First-principles data

We ran DFT (PBEsol) on Pd substituting for Al in V3Al [Pm-3n] (1 in 8) (remark: doubtful) and found that its total spin moment ms of the cell is 0.000 μB.

We ran DFT-LDA on the point defect B_C (site 2 of 4) in triclinic NaTCM [P-1] (12.5% B) (remark: doubtful) and found that its total spin moment ms of the cell is 0.158 μB and its max. atomic spin moment ms is 0.065 μB.

When the point defect Bi_S (site 5 of 6) in trigonal HgZn5S6 [P3m1] (1 in 24) is calculated with BEEF-vdW (remark: doubtful: the moment doesn't fit the electron count, so bands are partly filled on this k-mesh), the total spin moment ms of the cell is 0.553 μB and the max. atomic spin moment ms is 0.166 μB.

When the point defect H_O (3-fold site) in rhombohedral NaNiAsO4 [R-3] (1 in 24) is calculated with r2SCAN+rVV10, the total spin moment ms of the cell is 11 μB and the max. atomic spin moment ms is 1.687 μB.

We ran TASK on the neutral point defect H_i in monoclinic ordered Cd0.2Zn0.8S [Cm] (30-atom cell) and found that its total spin moment ms of the cell is 1 μB and its max. atomic spin moment ms is 0.220 μB.

When the point defect O_N (site 2 of 3) in rhombohedral GaAl5N5P [R3] (1 in 10) is calculated with DFT (r2SCAN), the total spin moment ms of the cell is 0.998 μB and the max. atomic spin moment ms is 0.287 μB.

When the point defect Se_P (site 1 of 2) in tetragonal ordered AlP0.5As0.25Sb0.25 [I-4] (1 in 8) is calculated with DD-RSH-CAM (remark: doubtful), the total spin moment ms of the cell is 0.000 μB and the max. atomic spin moment ms is 0.000 μB.

We ran r2SCAN+D3(BJ) on the point defect P_Se (6-fold site) in trigonal Ca2Al2Se5 [P-3m1] (1 in 20) (remark: doubtful: the moment doesn't fit the electron count, so bands are partly filled on this k-mesh) and found that its total spin moment ms of the cell is 0.778 μB and its max. atomic spin moment ms is 0.227 μB.

We ran MS0 on the point defect I_Se in orthorhombic CsCuCdSe2 [Cmme] (1 in 12) (remark: doubtful: the moment doesn't fit the electron count, so bands are partly filled on this k-mesh) and found that its total spin moment ms of the cell is 0.839 μB and its max. atomic spin moment ms is 0.094 μB.

When the point defect Co_Al in monoclinic Mg3GaAlN4 [Cc] (1 in 4) is calculated with DFT (PBEsol), the total spin moment ms of the cell is 4 μB and the max. atomic spin moment ms is 2.386 μB.

When the point defect Bi_S in triclinic Na2HSI [P-1] (1 in 6) is calculated with vdW-DF2 (remark: doubtful), the total spin moment ms of the cell is 0.112 μB and the max. atomic spin moment ms is 0.043 μB.

We ran PBEsol+SOC on the neutral point defect V_Sr in monoclinic Sr2UCu2S5 [C2/m] (30-atom cell) (remark: doubtful: the moment doesn't fit the electron count, so bands are partly filled on this k-mesh) and found that its total spin moment ms of the cell is 2.643 μB, its max. atomic spin moment ms is 0.998 μB and its largest magnitude of the atomic orbital moment μL is 1.490 μB.

When N substituting for O in CaZrO3 [R-3] (1 in 18) is calculated with DFT (PBEsol), the total spin moment ms of the cell is 1 μB and the max. atomic spin moment ms is 0.645 μB.

We ran DFT (r2SCAN) on the neutral point defect H_i in trigonal RbPbSbCl6 [P312] (27-atom cell) and found that its total spin moment ms of the cell is 1 μB and its max. atomic spin moment ms is 0.314 μB.

When the point defect Ge_Al (site 3 of 4) in rhombohedral CdAl4As4S [R3m] (1 in 16) is calculated with optB86b-vdW (remark: doubtful: the moment doesn't fit the electron count, so bands are partly filled on this k-mesh), the total spin moment ms of the cell is 0.634 μB and the max. atomic spin moment ms is 0.102 μB.

We ran BEEF-vdW on the point defect Mo_Sn in cubic tin(IV) oxide [Pa-3] (6.25% Mo) (remark: doubtful: the moment doesn't fit the electron count, so bands are partly filled on this k-mesh) and found that its total spin moment ms of the cell is 1.038 μB and its max. atomic spin moment ms is 0.890 μB.

When Au substituting for Zn (site 2 of 4) in HgZn2SeTe2 [P3m1] (1 in 12) is calculated with hybrid DFT (HSE06) (remark: doubtful), the total spin moment ms of the cell is 0.000 μB and the max. atomic spin moment ms is 0.000 μB.

When the neutral point defect V_Cs in orthorhombic ordered Cs0.5Rb0.5S [Imm2] (32-atom cell) is calculated with TM, the total spin moment ms of the cell is 0.956 μB and the max. atomic spin moment ms is 0.078 μB.

We ran r2SCAN+rVV10 on the point defect Te_N in 3R beta-CuCNS [R3m] (1 in 13) and found that its total spin moment ms of the cell is 1 μB and its max. atomic spin moment ms is 0.384 μB.

We ran vdW-DF2 on Ba substituting for Rb in RbBS3 [P21/c] (1 in 8) and found that its total spin moment ms of the cell is 1.005 μB and its max. atomic spin moment ms is 0.310 μB.

When a neutral Mn-on-Bi antisite (site 2 of 2) in MnBi2GeS6 [R3] (30-atom cell) is calculated with DFT-LDA (remark: not the ground state; doubtful: the moment doesn't fit the electron count, so bands are partly filled on this k-mesh), the total spin moment ms of the cell is 14.22 μB and the max. atomic spin moment ms is 3.809 μB.

When the neutral point defect V_P (site 4 of 7) in rhombohedral InGaAl5P7 [R3m] (42-atom cell) is calculated with r2SCAN+D3(BJ)-ATM (remark: doubtful), the total spin moment ms of the cell is 1 μB.

When the neutral point defect V_P (next to 3 Al and 1 Ga) in tetragonal ordered Ga0.125Al0.875P [P-42m] (64-atom cell) is calculated with DFT (r2SCAN), the total spin moment ms of the cell is 1 μB and the max. atomic spin moment ms is 0.195 μB.

When the point defect W_Ga in rhombohedral indium gallium zinc oxide [R3m] (1 in 4) is calculated with PBEsol+SOC (remark: doubtful: the moment doesn't fit the electron count, so bands are partly filled on this k-mesh), the total spin moment ms of the cell is 1.756 μB, the max. atomic spin moment ms is 1.273 μB and the largest magnitude of the atomic orbital moment μL is 0.046 μB.

We ran mTASK on the neutral point defect H_i in rhombohedral SrCdSbBr [R-3m] (32-atom cell) and found that its total spin moment ms of the cell is 0.999 μB and its max. atomic spin moment ms is 0.188 μB.

We ran DD-RSH-CAM on Sn substituting for Bi in K2ScBiTe4 [P2/m] (1 in 4) (remark: doubtful) and found that its total spin moment ms of the cell is 1 μB.

When the neutral point defect v_S (next to 2 Mo and 1 Nb) in orthorhombic Nb2MoVS8 [Pmm2] (24-atom cell) is calculated with HSEsol, the total spin moment ms of the cell is 4.22 μB and the max. atomic spin moment ms is 1.401 μB.

When the point defect Sn_As (site 2 of 6) in monoclinic In6GaPAs6 [Cm] (1 in 18) is calculated with DFT (r2SCAN) (remark: doubtful: the moment doesn't fit the electron count, so bands are partly filled on this k-mesh), the total spin moment ms of the cell is 0.556 μB and the max. atomic spin moment ms is 0.080 μB.

When the point defect Se_Ga (site 1 of 2) in hexagonal digallium trisulfide (1 in 12) is calculated with DFT (PBEsol), the total spin moment ms of the cell is 1 μB and the max. atomic spin moment ms is 0.223 μB.

When the point defect As_S (site 1 of 4) in monoclinic Li2CoGeS4 [Pc] (1 in 16) is calculated with DFT (r2SCAN), the total spin moment ms of the cell is 13 μB and the max. atomic spin moment ms is 2.412 μB.

We ran rev-vdW-DF2 on the point defect Hf_Sr in rock-salt strontium monoxide (1 in 16) (remark: doubtful: the moment doesn't fit the electron count, so bands are partly filled on this k-mesh) and found that its total spin moment ms of the cell is 0.517 μB and its max. atomic spin moment ms is 0.023 μB.

We ran r2SCAN+rVV10 on Ga substituting for Cr in BaCrP2O7 [P-1] (1 in 4) and found that its total spin moment ms of the cell is 13 μB and its max. atomic spin moment ms is 3.317 μB.